We ran DFT (r2SCAN) on V<sub>4</sub>Si<sub>2</sub>C (space group Pbam) and found that its colour CIELAB (L*) is 79, its colour CIELAB (a*) is 0.00, its colour CIELAB (b*) is 4 and its colour CIELAB (C*) is 4.